Computed values

- α-cristobalite SiO2(101) slab terminated by 4.9 single Si–OH groups per nm² of surface, etch step (*O)2SiF2 + CH3F(g) → (*O)SiF3 + *OCH3 (CH3F breaking the Si-O back bond; once the site has reacted with 1 HF), cell area 1.63 nm²: RPBE//r²SCAN+rVV10 (remark: r2SCAN+rVV10 missed its lab check on barriers) activation barrier relative to the adsorbed reactants 2.82 eV, transition-state energy relative to the separated reactants 2.77 eV, Ea (reverse) 2.37 eV